| Compound | Case | Method | Remark | Apparent barrier (transition state vs. separated reactants) [eV] |
|---|---|---|---|---|
| amorphous SiO2 with 4.1 OH per nm² | reaction O-H* + AlCl3 → O-AlCl2* + HCl, 1.45 nm² cell | ωB97M-V//r2SCAN+rVV10 | r2SCAN+rVV10 missed its lab check on barriers; one patch of a glass that a learned potential made; the slab has a lower form | -1.04 |